DFT results

Co2O3 [R-3c], element: O | r2SCAN+U | O vacancy formation energy E_vac at the surface 2.97 eV
trigonal P2O5 [#150] | DFT (r2SCAN) | EST (hole) 1.06 eV | STH level depth 2.70 eV
NaBiS2 [C2/c] | r2SCAN+rVV10 | heat of formation -0.88 eV atom⁻¹
orthorhombic Zn2Hf2GeSi [#31] | DFT (r2SCAN) | mass density 10.01 g/cc | energy above the lowest-energy combination of other phases 51 meV per atom | cohesive energy (E_coh) 4.50 eV atom⁻¹ | electronic density of states at the Fermi level N(EF) 0.15 per eV per atom